DFT results

We ran rev-vdW-DF2 on free-standing 2H-MoS2 monolayer containing Cr_Mo beside V_S (remark: its spin or shape changed in this method; such values missed their lab check) and found that its donor level (0/+) above E_v is -0.29 eV, its donor level (0/+) below E_c is 2.02 eV, its defect level ε(+1/0) with respect to the vacuum level is -6.45 eV, its acceptor level (-/0) above E_v is 1.16 eV, its acceptor level (-/0) below E_c is 0.57 eV and its defect level ε(0/-1) with respect to the vacuum level is -5.00 eV.
When the gas-phase reaction Rh(thd)3 → Rh(thd)2 + thd (thd: 2,2,6,6-tetramethyl-3,5-heptanedionato) is calculated with a collision-limit estimate on ωB97M(2)//PBE0-D3(BJ) (remark: not checked against measurements), the log10 k_∞ (s⁻¹), upper bound, 200 °C is -13.7, the log10 k_∞ (s⁻¹), upper bound, 300 °C is -7.3 and the log10 k_∞ (s⁻¹), upper bound, 400 °C is -2.7.
When the band of the twist of CH2 bonded to two C (mixed with the rock of CH3 bonded to C; bend of CH bonded to two C and Ru; one mode per cell) at the reacting site after the step O-H* + Ru(EtCp)(dmpd) → O-Ru(EtCp)* + Hdmpd (dmpd = 2,4-dimethylpentadienyl) on Q³ α-cristobalite SiO2(101) surface (4.9 SiOH nm⁻²) (computational cell 1.6 nm² in area) is calculated with DFT-PBEsol (remark: not checked against measurements; the product may have lower forms), the integrated IR absorption intensity per cell, polarised along the surface normal is 1.1 km/mol.
We ran B2GP-PLYP-D3(BJ)//ωB97X-D3(BJ) on the gas-phase dissociation SiMe2(OtBu) → SiMe(OtBu) + CH3 (remark: not checked against measurements) and found that its BDE at 0 K is 2.20 eV.
We ran r2SCAN+rVV10 on layered hexagonal (held flat) AlN with B on 6.25% of the cation sites (stress-free, one quasi-random Al45B3N48 cell) and found that its Al effective coordination number is 4.4, its d_mean(Al), bond length is 1.926 Å, its B effective coordination number is 3.0, its d_mean(B), bond length is 1.567 Å, its N effective coordination number is 3.9 and its d_mean(N), bond length is 1.868 Å.
When a Zn atom (bonded to 4 O at 1.93 to 2.01 Å) in non-crystalline Ga-Zn oxide of metal composition Ga:Zn = 1:2 (undefected host, quenched structure no. 1) is calculated with HSE06 on r2SCAN geometries (remark: such values missed their lab check; a learned potential made the glass), the ⁶⁷Zn C_Q is 25.4 MHz.
We ran DD-PBE0 on fluorine interstitial (F_i) in low-density amorphous InGaZnO4, density 4.75 g/cc (site-averaged, Fermi level at the conduction band minimum (n-type limit), ½F2 reference) (remark: a learned potential made the glass; not checked against measurements) and found that its defect formation energy E^f[X^q] for q = -1 is -4.10 eV.
When the model's only N atom bonded to three Ga in the Al0.25Ga0.75N in a stack of Si3N4/Al0.25Ga0.75N (polar faces) is calculated with PBEsol on HSE06 geometries (remark: atoms' shifts narrowly missed their lab check; one small model of the interface), the initial-state N 1s binding-energy shift (relative to the mean line inside the Al0.25Ga0.75N) is -0.53 eV.
When polar o-phase (Pca21) HfO2 containing uncompensated O vacancies at a site concentration of 3.12% (supercell of Hf32O62, σ_ij = 0 for all components) is calculated with DFT (LDA) (remark: not checked against measurements), the bulk modulus K (VRH) is 227 GPa and the shear modulus (Voigt–Reuss–Hill average) is 117 GPa.
When L21 AlZrPd2 is calculated with TASK (remark: not checked against measurements; the lattice has imaginary phonons at 295 K in one or more functionals), the areal ballistic conductance for transport normal to the (001) plane is 0.616 ×10¹⁵ S/m², the areal ballistic conductance for transport normal to the (110) plane is 0.686 ×10¹⁵ S/m², the areal ballistic conductance for transport normal to the (111) plane is 0.741 ×10¹⁵ S/m² and the direction-averaged specific Sharvin conductance is 0.690 ×10¹⁵ S/m².
When the reaction [C2H6N]* + HfI4 → I* + [C2H6N]HfI3 at a full inhibitor layer of bis(dimethylamino)dimethylsilane (bound by SiMe2(NMe2)2 → SiC4H12N* + C2H6N*; 1.3 per nm²) on bare W(110) (1.48 nm² cell) is calculated with r2SCAN+rVV10 (remark: an unconfirmed saddle), the Bader net atomic charge of the reacting W at the saddle point is 0.00 e, the Bader net atomic charge of the reacting N at the saddle point is -1.18 e, the Bader net atomic charge of the reacting Hf at the saddle point is 1.97 e and the Bader net atomic charge of the reacting I at the saddle point is -0.52 e.
We ran LAK on r2SCAN geometries on an In atom (bonded to 6 O and 1 H; to 6 O without the defect; 1.91 Å from the defect) at interstitial H (charge -1; as H on metal; nearest metals In at 1.8 Å, In at 1.9 Å, Ga at 2.8 Å, Ga at 3.0 Å and Ga at 3.7 Å) in amorphous In-Ga oxide (In:Ga = 3:1) (remark: such values missed their lab check, which had only other elements; a learned potential made the glass; usually not the lowest form at this charge) and found that its ¹¹⁵In quadrupolar coupling constant C_Q is 137 MHz.
When the reaction MoCl5 → MoCl4* + Cl* on clean copper (111) surface (0.88 nm² of surface per supercell) is calculated with r2SCAN+rVV10 (remark: not checked against measurements), the reaction energy with the products still adsorbed, referenced to the separated reactants is -4.16 eV.
When the P_Si–C_i complex in 4H-SiC (4H polytype, charge 0, Cs symmetry, local vibrational mode: the highest of 4, mainly a stretch of C-C) is calculated with DFT-r2SCAN, the harmonic isotope shift ν(¹³C) − ν(¹²C) for substitution of the defect C atom is -34.5 cm^-1 and the harmonic isotope shift ν(¹³C) − ν(¹²C) for one C neighbor 1.40 Å from the defect's C is -20.0 cm^-1.
When Al on Si's site next to Au on Si's site in diamond cubic Si [Fd-3m] (charge -1, spin 1/2, about Cs symmetry, nucleus: Si with 3 Si at 2.32 to 2.36 Å and 1 Au at 2.36 Å, 4.11 Å from the atom with the most spin) is calculated with DFT-HSE06 (remark: rough, as it's sensitive to the k-mesh; the isotropic part lacks core polarization), the isotropic hyperfine constant a(²⁹Si) is 25.4 MHz and the ²⁹Si anisotropic HFCC A_aniso (A∥ = A_iso + 2A_aniso) is 1.54 MHz.
We ran ωB97M-V/SMD//B3LYP-D4 on Si–O bond cleavage in Si(OSiH3)3-OH (a cluster model of SiO2) by NH2O⁻ in aqueous solution (associative attack at 1 molar etchant, with 3 more water molecules included explicitly) (remark: this method missed its lab check) and found that its electronic energy ΔE of the prereaction complex referenced to the free reactants is -96.0 kJ mol⁻¹, its electronic energy change from the separated reactants to the first transition state (forming the Si-O bond) is -40.7 kJ mol⁻¹, its electronic energy ΔE of the first intermediate (an adduct) with the separated reactants as zero is -96.3 kJ mol⁻¹, its ΔE_el(TS2, Si–O formation) vs. separated reactants is -54.5 kJ mol⁻¹, its electronic energy change on forming the second intermediate (an adduct) from the isolated reactants is -74.2 kJ mol⁻¹ and its electronic energy at the third saddle point (breaking Si···O bond, transfer of H) with the separated reactants taken as zero is -53.0 kJ mol⁻¹.
We ran rev-vdW-DF2 on BHOC(CH3)(CHC(CH3)(O))/Mo(321) and found that its nearest surface Mo distance from adsorbate B is 2.27 Å, its nearest surface Mo distance from adsorbate H is 1.84 Å, its nearest surface Mo distance from adsorbate O is 1.97 Å, its nearest surface Mo distance from adsorbate C is 2.22 Å, its internal B-H bond length of the adsorbate is 1.34 Å and its internal B-O bond length of the adsorbate is 1.46 Å.
When the uncharged aqueous species [MoO2(C2HO4)2(H2O)2] (distorted octahedral, singlet, ligand bound by 2 carboxyl O, protonated at carboxyl O ×2; ligand, in any protonation state: oxalate) is calculated with ωB97M-V/SMD//B3LYP-D4 with no outer waters, the Mo partial atomic charge (IAO) is 1.88 e, the mean intrinsic atomic orbital charge per oxalate ligand is -0.55 e, the IAO group charge averaged over the water ligands is 0.12 e, the mean IAO charge per oxido ligand is -0.51 e and the IAO partial charge of the most positively charged hydrogen atom is 0.443 e.
We ran rev-vdW-DF2 on WCl6 adsorbed on bare TiN(100) (coverage 0.86 per nm², reacted: split into WCl4 (on N and Ti) and 2 × Cl (on Ti), 2 W-Cl bonds opened) (remark: the same calculation in r2SCAN+rVV10 missed its lab check; other products may be lower) and found that its E_ads for reactive adsorption from the gas phase (negative if exothermic) is -6.03 eV.
We ran HISS on N on O's site in amorphous In-Ga-Zn oxide (In:Ga:Zn = 1:1:4) (at an O site originally bonded to Zn at 1.91 Å, Zn at 1.95 Å, Zn at 1.96 Å, In at 2.18 Å, Fermi level at the conduction band minimum, against ½N2 and ½O2) (remark: a learned potential made the glass; not checked against measurements, and a related check on crystals missed; a single hole may be bound too weakly; one site in one model) and found that its defect formation energy E^f[X^q] for q = 0 is 5.08 eV.
We ran r2SCAN+rVV10//rev-vdW-DF2 on dissociation of adsorbed Si3H8 into SiH3SiH2SiH2* and H* on Si-terminated CoSi2(111) (remark: the same calculation in rev-vdW-DF2 missed its lab check; the saddle is mainly another motion than the bond's breaking) and found that its transition-state energy referenced to the vapor-phase reactant is -0.28 eV.
When an isolated pair of neutral Sr and Ba atoms (lowest electronic state found, relative to the separate atoms) is calculated with scalar-relativistic Hartree-Fock (remark: not checked against measurements), the V(r = 0.35 Å) is 8234.2 eV, the V(r = 0.4 Å) is 5640.6 eV, the V(r = 0.45 Å) is 4039.9 eV, the V(r = 0.5 Å) is 3005.1 eV, the V(r = 0.6 Å) is 1750.6 eV and the V(r = 0.7 Å) is 1037.9 eV.
We ran r2SCAN-D4//ωB97X-D3(BJ) on the gas-phase dissociative electron attachment e⁻ + GeOBr → GeBr⁻ + O (remark: not checked against measurements) and found that its E_th (thermochemical, 0 K) is 2.85 eV.
We ran HISS on a vacancy of Hf in HfSiO4 [I41/amd] (net spin 0 μB at charge 0 and 1 μB at charge -1) (remark: a lower electronic state was found; one charge is never the lowest (negative U); one vibration describes it poorly; such values missed their lab check) and found that its Huang–Rhys factor in charge state 0, starting from the geometry of charge state -1 is 36, its accepting-mode phonon energy ħΩ for charge state 0, along the 0/-1 configuration coordinate is 105 meV, its Huang–Rhys factor in charge state -1, starting from the geometry of charge state 0 is 160 and its accepting-mode phonon energy ħΩ for charge state -1, along the 0/-1 configuration coordinate is 33 meV.
We ran LAK on r2SCAN geometries on an O atom (bonded to 1 In, 1 Ga and 2 Zn; 3.07 Å from the defect) at interstitial H (charge -1; as H on metal; nearest metals Zn at 1.6 Å, Zn at 1.7 Å, In at 2.6 Å, Ga at 2.9 Å and Zn at 3.2 Å) in amorphous mixed oxide of indium, gallium and zinc in the atomic proportions 2:1:1 (remark: such values missed their lab check; a learned potential made the glass; usually not the lowest form at this charge; includes a lasting rearrangement of the glass) and found that its oxygen-17 quadrupolar coupling C_Q is 2.54 MHz.
When the reaction O(surface) + 1/2 S2(g) → S(surface) + 1/2 O2(g) on rearranged form of bare β-Ga2O3(010), after replacing 0.7 O per nm² by S (periodic surface cell, 1.37 nm² in area) is calculated with r2SCAN+rVV10 (remark: not checked against measurements), the coverage-averaged reaction energy, 0 → this coverage is 0.34 eV.
We ran rev-vdW-DF2 on the reaction Ti(CH3)* + H* → Ti* + CH4* on Al-terminated γ-TiAl(110) (remark: this method puts whole depositions too far uphill) and found that its reaction energy E_rxn, non-interacting separate adsorbates is 0.58 eV.
When CH3Cl(ads) → CH3(ads) + Cl(ads) on IrAl(110) with mixed Al/Ir termination is calculated with optB88-vdW//rev-vdW-DF2 (remark: the same calculation in rev-vdW-DF2 missed its lab check), the activation energy from the adsorbed reactant is 0.87 eV and the transition-state energy referenced to the vapor-phase reactant is 0.44 eV.
We ran PBE0-D3(BJ)//ωB97X-D3(BJ) on gas-phase HfF2⁺ production via e⁻ + HfF2(OH) → HfF2⁺ + OH + 2e⁻ (remark: not checked against measurements) and found that its E_th (thermochemical, 0 K) is 13.12 eV.
When the N in-diffusion saddle point at the (10-10)-oriented Ru surface (N areal density 1.4 nm⁻², path endpoints: lowest-energy subsurface sites ≤ 2.15 Å and 2.15–4.3 Å deep) is calculated with rev-vdW-DF2, the height h of N above the top atoms of the bare surface is -2.96 Å, the N–Ru NN distance is 1.83 Å and the Bader charge of the nitrogen atom is -0.92 e.
We ran scalar-relativistic r2SCAN on a neutral Ar atom interacting with a neutral Sc atom in vacuum (energetically lowest electronic state obtained) and found that its HOMO level at 0.2 Å separation is -5.71 eV, its HOMO level at 0.25 Å separation is -4.39 eV, its HOMO level at 0.3 Å separation is -3.49 eV, its HOMO level at 0.35 Å separation is -3.26 eV, its HOMO level at 0.4 Å separation is -3.20 eV and its HOMO level at 0.45 Å separation is -3.54 eV.
We ran DFT-HSE06 on wurtzite Al0.75Sc0.25N with As on 2.08% of the anion sites (stress-free, one quasi-random Al36Sc12N47As cell) (remark: this method missed its lab check) and found that its theoretical VBM–CBM gap (counting any defect levels) is 3.84 eV.